Task: estimate the r2SCAN with HSE06 band edges result for interstitial H in RbH2I3O9 [P1].
Answer: (-/+) level relative to the valence band maximum 2.63 eV and (-/+) level's depth below the conduction band minimum 2.21 eV

Task: estimate the r2SCAN+rVV10 result for the (110) cubic Ca6ZrSe8 surface [Fm-3m] (terminated by a half layer of Se, with a half layer of Ca, a half layer of Se and Ca2ZrSe4 beneath).
Answer: shift of the outer Se atoms toward the vacuum, relative to the slab midplane 0.05 Å

Task: estimate the HSE06 result for a defect pair of Cl incorporated on the O sublattice and a native O interstitial in monoclinic zirconia [P21/c].
Answer: magnetic moment (q = +1) 0 μB, magnetic moment (q = -1) 0 μB and magnetic moment (q = -2) 1 μB

Q: What does HSE06 give for the (001) double perovskite strontium magnesium tungstate surface [I4/m] (terminated by a half layer of Sr2O2, with MgWO4 beneath, from the bulk band edges)?
A: The CBM depth below vacuum is 0.39 eV.

Task: estimate the r2SCAN result for the (10-10) surface of HfMnGe [P-62m] (ending in Hf over Ge).
Answer: work function 3.71 eV

Task: estimate the r2SCAN+rVV10 result for the (001) orthorhombic C3H10N2TeZn surface [Pbcm] (H-terminated, with H and N beneath).
Answer: surface energy per unit area 0.16 J m-2

Q: What does r2SCAN+rVV10 give for the (101) triclinic BiAuCl6 surface [P-1] (Cl-terminated, with Cl and 4 Cl beneath, from the bulk band edges)?
A: The CBM depth below vacuum is 6.28 eV.

Q: What does r2SCAN+rVV10 with HSE06 band edges give for the P interstitial in 2H-tungsten diselenide (in the growth environment that most promotes this defect)?
A: The midgap formation energy is 2.53 eV.

Task: estimate the HSE06 result for a (101)-oriented surface of tetragonal rubidium tetrachlorocadmate (Rb2CdCl4) [I4/mmm] (terminated by a half layer of Cl, with Rb beneath, from the bulk band edges).
Answer: CBM depth below vacuum 2.52 eV

Q: What does HSE06 give for Ta on Hf's site next to Y on Zr's site in HfZrO4 [Pc] (an ordered alloy) (remark: some electrons of Ta_Hf–Y_Zr(-5) may be the host's own; Ta_Hf–Y_Zr(-5) may not be converged)?
A: The magnetic moment (q = -5) is 1 μB.

Task: estimate the r2SCAN result for the (100) cubic Sr6ZrO8 surface [Fm-3m] (Sr2ZrO4-terminated, with O beneath, from the bulk band edges).
Answer: CBM depth below vacuum 0.27 eV

Task: estimate the r2SCAN result for a neutral Zn vacancy defect in double perovskite Ba2ZnOsO6 (Zn-rich regime).
Answer: defect formation enthalpy ΔHf 2.45 eV

Q: What does r2SCAN give for a random alloy of (Co0.75Ni0.25)2MnGa [Fm-3m]?
A: The mixing energy per atom (ΔE_mix) is -35.9 meV atom⁻¹, the solid-solution interaction parameter W is -0.382 eV per shared site, the spin magnetisation per atom is 1.18 μ_B/atom, the D_calc is 8.66 g/cm^3 and the excess volume relative to Vegard's law is 0.4 %.

Task: estimate the r2SCAN result for the (10-14) rhombohedral AgIrF6 surface [R-3] (F-terminated, with F beneath).
Answer: surface energy per unit area 0.25 J m-2

Q: What does r2SCAN give for the (001) tetragonal Pd5SbAs surface [P4/mmm] (PdSb-terminated, with 2 Pd beneath)?
A: The work function is 4.81 eV.

Q: What does r2SCAN with HSE06 band edges give for a Cd vacancy defect in monoclinic CdZn2S3 [Cc]?
A: The E_ZPL (electron capture, initial charge -1) is 1.56 eV, the reorganisation energy λ for electron capture by a centre of charge -1 is 0.40 eV, the average phonon energy for electron capture in charge state -1 is 23 meV, the lower limit on the Huang–Rhys factor for electron capture by a center of charge -1 is 17.7, the classical energy barrier to non-radiative electron capture by the defect in charge state -1 is 0.84 eV and the luminescence peak if a centre of charge -1 captures an electron radiatively is 1.16 eV.

Task: estimate the r2SCAN with HSE06 band edges result for Cl incorporated on the O sublattice in cubic Mg6GeO8 [Fm-3m] (site 24e, (x, y, z) = (0.23, 0, 0), μ limit with the lowest defect E_form) (remark: further charges may be stable).
Answer: formation energy in the +1 charge state with the Fermi level at the valence band maximum -1.27 eV, formation energy in the 0 charge state with the Fermi level at the valence band maximum 3.83 eV and formation energy in the -1 charge state with the Fermi level at the valence band maximum 8.94 eV

Q: What does r2SCAN give for a defect pair of a substitutional B dopant and a substitutional Ga dopant in α-germanium?
A: The complex binding energy (B_Ge (q = -1) + Ga_Ge (q = -1) → (B_Ge-Ga_Ge) (q = -2), > 0 is attractive) is -0.30 eV.

Q: What does HSE06 give for a defect pair of Mg incorporated on the Si sublattice and N incorporated on the O sublattice in α-quartz silica [P3221] (remark: Mg_Si–N_O can rearrange into a lower defect; the host may rearrange around Mg_Si(0))?
A: The complex binding energy (neutral pair from neutral constituents, > 0 is attractive) is 2.82 eV.

Task: estimate the HSE06 result for Ni incorporated on the Hf sublattice in polar orthorhombic hafnium oxide [Pca21].
Answer: (-/2+) level relative to the valence band maximum 0.99 eV, (-/2+) level's depth below the conduction band minimum 5.10 eV, (2-/-) level relative to the valence band maximum 1.28 eV, (2-/-) level's depth below the conduction band minimum 4.81 eV, (3-/2-) level relative to the valence band maximum 5.24 eV and (3-/2-) level's depth below the conduction band minimum 0.84 eV

Task: estimate the r2SCAN result for the (100) tetragonal Nb4WMo3 surface [P4/mmm] (terminated by a half layer of Nb, with WMo3 beneath).
Answer: direction-averaged surface stress (tensile positive) 2.1 N/m

Q: What does HSE06 give for the (10-10) alpha-uranium oxytetrafluoride surface (O-terminated, with a half layer of F and U beneath, from the bulk band edges)?
A: The IP is 10.55 eV.

Task: estimate the r2SCAN result for the (100) tetragonal Ta4CoP surface [P4/mcc] (terminated by a half layer of P, with Ta beneath).
Answer: work function 4.33 eV

Task: estimate the r2SCAN result for the (010) surface of Ba4InNbO8 [Cmmm] (ending in O over Ba2O).
Answer: shift of the outer O atoms toward the vacuum, relative to the slab midplane -0.02 Å